With r²SCAN+rVV10, we obtain for orthorhombic LaPdSn(101) (Pnma) a surface formation energy of 1.01 J/m2. With r²SCAN+rVV10, we obtain for the (123) surface of Ca3Ni2Ga9 (Immm) (no spin) a surface formation energy of 1.16 J/m2. Calculations on hexagonal Y₄GaN₃(213̄0) (P6₃/mmc) with r²SCAN+rVV10 yield a surface formation energy of 1.63 J/m2. With PBEsol, we obtain for orthorhombic HfPtZn(001) (Cmcm) a surface formation energy of 1.80 J/m2. Calculations on the (011) surface of MgAg6Zn6 (Immm) with r2SCAN yield a surface formation energy of 1.05 J/m2. With r2SCAN, we obtain for the (40-3) surface of Lu15YO16Se8 (Cm) a surface formation energy of 0.75 J/m2. With r2SCAN, we obtain for cubic V₆MnSi(111) (Pm3̄) a surface formation energy of 2.72 J/m2. Calculations on the (110) surface of CsZnPO4 (Pna21) with r²SCAN+rVV10 yield a surface formation energy of 0.59 J/m2.